A neutral V_As center (next to 4 Al) in GaAl2PAs2 (P3m1) (under +1.5% of biaxial strain in the (0001) plane (on the ordered crystal's own axes), 24-atom cell) was studied in DFT-r2SCAN (remark: doubtful: the moment doesn't fit the electron count, so bands are partly filled on this k-mesh), where its net spin magnetization integrated over the cell equals 0.778 μ_B and its maximum site-projected spin moment equals 0.054 μ_B.

Within DFT-PBE, a Sr_Rb center (site 1 of 2) in Rb2SBr3I3 (R3m) (25% Sr) (remark: doubtful) is found to have a net spin magnetization integrated over the cell of 0.081 μ_B and a maximum site-projected spin moment of 0.020 μ_B.

Within DFT (LDA), a neutral V_F center (3-fold site) in magnesium fluoride (Imma) (24-atom cell) is found to have a net spin magnetization integrated over the cell of 1 μ_B and a maximum site-projected spin moment of 0.038 μ_B.

Within DFT-r2SCAN, a Fe_Si center (site 1 of 2) in hafnium silicate (P2_1) (1 in 4) is found to have a net spin magnetization integrated over the cell of 4 μ_B and a maximum site-projected spin moment of 2.879 μ_B.

A neutral V_Si center in chalcopyrite magnesium silicon nitride (I-42d) (32-atom cell) was studied in DFT-PBEsol, where its net spin magnetization integrated over the cell equals 4 μ_B.

Sb substituting for Te in HgZnSeTe (P3m1) (1 in 9) was studied in DFT (LDA) (remark: doubtful), where its net spin magnetization integrated over the cell equals 0.001 μ_B and its maximum site-projected spin moment equals 0.000 μ_B.

A Ge_Sb center in rosiaite-type calcium metaantimonate (1 in 16) was studied in DFT-r2SCAN, where its net spin magnetization integrated over the cell equals 1 μ_B and its maximum site-projected spin moment equals 0.127 μ_B.

A B atom occupying a Zn lattice site in Mg₂CdZnO₄ (Pmm2) (1-in-4 replacement) was studied in DFT-PBEsol (remark: doubtful), where its net spin magnetization integrated over the cell equals 0.328 μ_B and its maximum site-projected spin moment equals 0.016 μ_B.

A neutral V_Sb center in NaBeSb (P6_3/mmc) (under -1.6% of biaxial strain in the (0001) plane, 24-atom cell) was studied in r2SCAN+D4 (remark: doubtful), where its net spin magnetization integrated over the cell equals 1 μ_B.

Within WC, a neutral V_Nb center in Li2TaNbO6 (R3) (40-atom cell) is found to have a net spin magnetization integrated over the cell of 5 μ_B and a maximum site-projected spin moment of 0.999 μ_B.

As substituting for Se (6-fold site) in a sheet of Sb4Se3Te3 (1 in 6) was studied in DFT-PBEsol (remark: doubtful), where its net spin magnetization integrated over the cell equals 0.203 μ_B and its maximum site-projected spin moment equals 0.016 μ_B.

Within r2SCAN0, a neutral W_Se center (site 3 of 3) in W2SSe3 (P3m1) (24-atom cell) (remark: doubtful) is found to have a net spin magnetization integrated over the cell of 0.500 μ_B and a maximum site-projected spin moment of 0.679 μ_B.

A Bi_Zr center in HZO (P-4m2) (1 in 4) was studied in RPBE, where its net spin magnetization integrated over the cell equals 1 μ_B and its maximum site-projected spin moment equals 0.152 μ_B.

Within DFT-PBE, Cl substituting for Se (site 2 of 8) in InGa5Al2Se8 (P3m1) (4.17% Cl) (remark: doubtful: the moment doesn't fit the electron count, so bands are partly filled on this k-mesh) is found to have a net spin magnetization integrated over the cell of 0.500 μ_B and a maximum site-projected spin moment of 0.038 μ_B.

Within r2SCAN+D3(BJ), Cl substituting for Se (next to 3 Ga) in In3GaTe2Se2 (P3m1) (1 in 8) (remark: doubtful) is found to have a net spin magnetization integrated over the cell of 0.148 μ_B and a maximum site-projected spin moment of 0.012 μ_B.

Within DFT-PBE, a neutral V_Zn center in zincblende zinc oxide (32-atom cell) (remark: doubtful: the moment doesn't fit the electron count, so bands are partly filled on this k-mesh) is found to have a net spin magnetization integrated over the cell of 1.535 μ_B and a maximum site-projected spin moment of 0.177 μ_B.